{"compound": "Bi1 Sb1 Se1 Te2", "space_group": "#12", "system": "sheet, 2 layers thick", "method": "LDA", "ionization energy [eV]": 5.18}
{"compound": "Ba1 Ce1 F2 O2(11-20) surface", "space_group": "#160", "system": "4.1 Å thick", "method": "r2SCAN", "ionization energy [eV]": 5.37}
{"compound": "ordered InSe₀.₅S₀.₅", "space_group": "#164", "system": "sheet, layer count 1", "method": "PBE+D3", "remark": "doubtful", "ionization energy [eV]": 6.26}
{"compound": "BiSb3Te6", "space_group": "Pm", "system": "sheet, 2 layers", "method": "PBEsol+D3(BJ)", "ionization energy [eV]": 4.80}
{"compound": "Bi1 Sb1 Te3", "space_group": "#160", "system": "sheet, layer count 1", "method": "r²SCAN+D4", "remark": "doubtful", "ionization energy [eV]": 5.27}
{"compound": "Pt2 S3 Se3 Sn1", "system": "sheet", "method": "r2SCAN", "remark": "doubtful", "ionization energy [eV]": 5.87}
{"compound": "YTaO4", "space_group": "P21/c", "system": "(010) surface, 7.4 Å film", "method": "revTPSS", "ionization energy [eV]": 7.43}
{"compound": "Cd1 Pb1 S1 Se1(11-20) surface", "space_group": "#160", "system": "6.3 Å thick", "method": "PBE", "ionization energy [eV]": 5.37}
{"compound": "SnSSe", "space_group": "P3m1", "system": "sheet, 3 layers", "method": "r²SCAN+D3(BJ)", "remark": "doubtful", "ionization energy [eV]": 6.23}
{"compound": "Bi1 Br6 In1", "system": "Va_Bi⁰ in a sheet, +2.4% in-plane biaxial strain, 32-atom supercell", "method": "PBE+D3", "ionization energy [eV]": 6.90}
{"compound": "stishovite (SiO₂)", "system": "(100) surface, 12.7 Å thick", "method": "PBE", "ionization energy [eV]": 8.55, "experiment": "SiO2 (amorphous): ionisation energy = 9.4 eV"}
{"compound": "Al3GaP4", "space_group": "Cm", "system": "(010) surface, 3.9 Å film", "method": "PBE", "ionization energy [eV]": 5.94}
{"compound": "Ag1 Al2 Cu1 O4(11-20) surface", "space_group": "#187", "system": "4.4 Å thick", "method": "PBE+D4", "ionization energy [eV]": 4.61}
{"compound": "GaAlS3", "space_group": "C2/m", "system": "(001) surface, 13.8 Å film", "method": "PBE", "ionization energy [eV]": 6.49}
{"compound": "ordered Sn₀.₅Ge₀.₅Te(010) surface", "space_group": "#8", "system": "4.3 Å thick", "method": "LDA", "ionization energy [eV]": 4.52}
{"compound": "Cd1 Mg2 O3(010) surface", "space_group": "#71", "system": "4.4 Å thick", "method": "PBEsol", "ionization energy [eV]": 5.09}
{"compound": "B1 P1", "system": "(110) film, around 10 Å in thickness", "method": "PBEsol", "ionization energy [eV]": 5.57}
{"compound": "ordered In₀.₂₅Ga₀.₂₅Al₀.₅P(010) surface", "space_group": "#8", "system": "5.9 Å thick", "method": "PBE", "ionization energy [eV]": 5.51}
{"compound": "C1 Ge1 Si2(11-20) surface", "space_group": "#156", "system": "6.9 Å thick", "method": "LDA", "ionization energy [eV]": 4.66}
{"compound": "ferroelectric LiTaO₃(11-20) surface", "space_group": "#161", "system": "10.3 Å thick", "method": "PBEsol", "ionization energy [eV]": 6.84}
{"compound": "alpha-Ga2O3", "space_group": "R-3c", "system": "(0001) surface, 11.2 Å film", "method": "HSE06@PBE", "ionization energy [eV]": 8.21}
{"compound": "Al1 As1 Ga1 N1(11-20) surface", "space_group": "#156", "system": "9.0 Å thick", "method": "PBE", "ionization energy [eV]": 4.77}
{"compound": "SiGe2N4", "space_group": "P21/m", "system": "(010) surface, 7.6 Å film", "method": "PBEsol", "ionization energy [eV]": 5.94}
{"compound": "ordered PtSe₀.₂₅S₁.₇₅", "system": "Va_S⁰ (site 3 of 3) in a sheet, periodic cell with 36 atoms", "method": "PBE", "remark": "doubtful", "ionization energy [eV]": 5.87}
{"compound": "beta-Si3N4", "space_group": "P63/m", "system": "(0001) surface, 4.4 Å film", "method": "LDA", "ionization energy [eV]": 6.26}
{"compound": "S1 Sb1 Sc1 Te2", "space_group": "#160", "system": "sheet, layer count 1", "method": "PBEsol", "remark": "doubtful", "ionization energy [eV]": 4.11}
{"compound": "wurtzite ZnS", "space_group": "P63mc", "system": "(11-20) surface, 3.8 Å film", "method": "HSE06@PBE", "ionization energy [eV]": 7.15, "experiment": "ZnS (phase not stated): ionisation energy = 7.5 eV"}
{"compound": "Pt1 S2 Se2 Sn1", "space_group": "#10", "system": "sheet, 2 layers thick", "method": "HSE06@PBE", "ionization energy [eV]": 6.33}
{"compound": "ZnSnSb2", "space_group": "I-42d", "system": "(110) surface, 6.7 Å film", "method": "HSEsol", "ionization energy [eV]": 4.92}
{"compound": "3R-MoSe₂", "system": "sheet, layer count 1", "method": "HSE06@PBE", "ionization energy [eV]": 5.44}
{"compound": "Lu1 N1(001) surface", "space_group": "#225", "system": "11.9 Å thick", "method": "rev-vdW-DF2", "ionization energy [eV]": 3.63}
{"compound": "Ba1 Te1", "system": "(110) film, t ≈ 10 Å, outermost Ba atoms replaced with Pb", "method": "PBEsol", "ionization energy [eV]": 5.31}